Calculated properties

RPBE predicts that O migration along a Σ3 [1-10](112) symmetric tilt boundary of bcc-Ta (remark: the same calculation in r2SCAN missed its lab check) has a segregation energy from its most stable site in bulk Ta (negative if bound) of -0.31 eV.